Computed values

Calculations on CaPd4Al6 in P-6m2 with mBEEF yield a density of states within about 0.4 eV of the Fermi level of 0.337 states/eV per atom.